DFT results

Crystal & Space group & Case & Theory & Remark & Result \\
\hline
GaPt2Ag2 & Immm & - & mBEEF & - & theoretical band-gap energy 0.00 eV \\
Ni9Mn2Hf & P4/mmm & - & DFT (PBEsol) & - & volume per atom 11.3 Å3/atom \\
Al5NiMn4 & P4/mmm & -1% (100) biaxial strain & DFT (PBEsol) & - & volume per atom 12.3 Å3/atom \\
YNaK2Cl6 & R-3 & +1.5% (0001) biaxial strain & HSE06 hybrid DFT & - & theoretical minimum direct energy gap 6.610 eV; median ħω of optical transitions 11.11 eV; strain energy per atom 1.224 meV/atom; mean in-plane stress σ∥ (positive = tensile) 0.515 GPa \\
W3Ni & Fm-3m & - & DFT (PBEsol) & - & isotropic shear modulus μ (Hill approximation) 40.97 GPa; E_Hill 117.4 GPa; C11 289.7 GPa; C12 289.0 GPa; C44 135.0 GPa; Poisson's ratio from the Hill-averaged bulk and shear moduli 0.432 \\
NbZrSc6 & Pmm2 & - & SOGGA11 & - & DOS near EF (about ±0.2 eV) 1.440 states/eV per atom \\
Ni6CuAgAl4 & I4/mmm & - & HSE06 hybrid DFT & - & formation energy -0.43 eV per atom \\
Ni7AuIn4 & P-6m2 & - & MACE-MPA-0 (machine-learned potential) & - & wavenumber of the lowest-lying optical phonon at the Brillouin zone centre (negative if imaginary) -66.17 cm-1 \\
Sn3NbS5Se3 & Cm & at p = 0.5 GPa & r2SCAN meta-GGA & - & maximum first-shell bond length around niobium 2.786 Å; volumetric strain -1.263 % \\
YbNaF3 & Pm-3m & - & HSE06 hybrid DFT & 4f levels left out & theoretical minimum direct energy gap 7.107 eV \\
Pt2ZrSe6 & C2/m & - & PBE0 & - & theoretical minimum direct energy gap 1.792 eV \\
Hf2Ti2In & Pmmm & -1% biaxial strain in the (001) plane & DFT (PBEsol) & - & theoretical band-gap energy 0.00 eV \\